formula, symmetry, method, 46 component of the elastic stiffness tensor in Voigt notation [GPa]
Ba2Ru3O8, C2/m, r²SCAN, 3.4
Fe(BF4)2, C2/m, r2SCAN+U+rVV10, -5.4